Simulation summary

| crystal | space group | system | theory | remark | ΔV per Zr atom vs. the undoped host [Å3] |
|---|---|---|---|---|---|
| Ru | P63/mmc | ordered alloy with Zr on 1 of 16 Ru sites, neutral Ru15Zr cell of symmetry P-6m2 | r2SCAN | good to about 1 Å³ | 6.8 |